* 3C-SiC, Fe in an interstitial position, neutral defect with 2 unpaired electrons, concentration 1 × 10²⁰ cm⁻³: HSE06 (partly with r2SCAN force constants) + T-matrix and Boltzmann transport (remark: the same calculation in r2SCAN missed its lab check; leaves out scattering by the defect's spin or reorientation; may not be converged in the phonon mesh; from a small supercell, whose images affect the defect strongly) reduction of the lattice thermal conductivity at 300 K 63 %, added thermal resistivity at 300 K 3.2 m K/kW
* monoclinic Ga2O3, La dopant on a Ga site, Ga(oct) site, charge state 0, [defect] = 1 × 10²⁰ cm⁻³, directional average: PBEsol (partly with r2SCAN force constants) + T-matrix and Boltzmann transport (remark: the same calculation in r2SCAN missed its lab check; probably a little high, from the phonon mesh) reduction of the lattice thermal conductivity at 300 K 32 %, added thermal resistivity at 300 K 27 m K/kW
* diamond cubic Si (Fd-3m), Pt on a lattice site, q = +1, 1 unpaired spin, defect density 1e20 cm⁻³, without phonon-carrier scattering: r2SCAN + T-matrix and Boltzmann transport (remark: this method missed its lab check on dopants that give free carriers; leaves out scattering by the defect's spin or reorientation; rough, as its electronic state depends on the k-points) reduction of the lattice thermal conductivity at 300 K 74 %, added thermal resistivity at 300 K 17 m K/kW
* cubic BN (F-43m), C dopant on a B site, defect charge -1, C in a relaxed off-site position, scattering by free carriers excluded, 1e20 defects per cm³: HSE06 (partly with r2SCAN force constants) + T-matrix and Boltzmann transport (remark: the same calculation in r2SCAN missed its lab check on dopants that give free carriers; the defect's scattering is probably a little low) reduction of the lattice thermal conductivity at 300 K 45 %, added thermal resistivity at 300 K 0.89 m K/kW
* wurtzite AlN, H dopant on a N site, charge state -2, off-site H (interstitial–vacancy-like), free-carrier scattering neglected, defect concentration 1×10²⁰ cm⁻³, directionally averaged: r2SCAN + T-matrix and Boltzmann transport (remark: this method missed its lab check on dopants that give free carriers; the defect's scattering is probably a little low; its structure depends on the supercell's size) reduction of the lattice thermal conductivity at 300 K 57 %, added thermal resistivity at 300 K 3.8 m K/kW
* bixbyite In2O3 (Ia-3), As dopant on an O site, defect charge +1, As in a relaxed off-site position, scattering by free carriers excluded, 1e20 defects per cm³: r2SCAN + T-matrix and Boltzmann transport (remark: this method missed its lab check on dopants that give free carriers; the defect's scattering is probably a little low) reduction of the lattice thermal conductivity at 300 K 28 %, added thermal resistivity at 300 K 29 m K/kW
* corundum (Al2O3), Mg in an interstitial position, direction-averaged, q = +2, n_def = 1e20 cm⁻³, carrier-phonon scattering not included: HSE06 (partly with r2SCAN force constants) + T-matrix and Boltzmann transport (remark: the same calculation in r2SCAN missed its lab check on dopants that give free carriers; the defect's scattering is probably a little low) reduction of the lattice thermal conductivity at 300 K 18 %, added thermal resistivity at 300 K 5.8 m K/kW
* cubic MgO (Fm-3m), Sb dopant on a Mg site, charge +3, defect conc. 1E20 cm-3, w/o free-carrier scattering: PBEsol (partly with r2SCAN force constants) + T-matrix and Boltzmann transport (remark: the same calculation in r2SCAN missed its lab check on dopants that give free carriers; the defect's scattering is probably a little low) reduction of the lattice thermal conductivity at 300 K 34 %, added thermal resistivity at 300 K 9.4 m K/kW
* rhombohedral ZnInGaO4 (R3m), Sb dopant on a Zn site, ordered structure, charge state +1, phonon-carrier scattering neglected, defect concentration 1×10²⁰ cm⁻³, directionally averaged: r2SCAN + T-matrix and Boltzmann transport (remark: this method missed its lab check on dopants that give free carriers; the defect's scattering is probably a little low; the real, disordered material conducts heat much less well; probably a little high, from the phonon mesh) reduction of the lattice thermal conductivity at 300 K 49 %, added thermal resistivity at 300 K 39 m K/kW
* diamond (C), carbon vacancies, charge +2, defect conc. 1E20 cm-3, w/o free-carrier scattering: PBEsol (partly with r2SCAN force constants) + T-matrix and Boltzmann transport (remark: the same calculation in r2SCAN missed its lab check on dopants that give free carriers; from a small supercell, whose images affect the defect strongly; a lower structure may have been missed; this charge state may not be the stable one) reduction of the lattice thermal conductivity at 300 K 72 %, added thermal resistivity at 300 K 1.1 m K/kW
* β-Si3N4, Ga dopant on a Si site, direction-averaged, q = -1, n_def = 1e20 cm⁻³, carrier-phonon scattering not included: r2SCAN + T-matrix and Boltzmann transport (remark: this method missed its lab check on dopants that give free carriers; the defect's scattering is probably a little low; this method makes the pure crystal's conductivity far too high; a defect's relative effect may be much too large) reduction of the lattice thermal conductivity at 300 K 54 %
* B4 ZnO, Ga dopant on a Zn site, direction-averaged, q = +1, n_def = 1e20 cm⁻³, carrier-phonon scattering not included: r2SCAN + T-matrix and Boltzmann transport (remark: this method missed its lab check on dopants that give free carriers; the defect's scattering is probably a little low) reduction of the lattice thermal conductivity at 300 K 8.2 %, added thermal resistivity at 300 K 1.9 m K/kW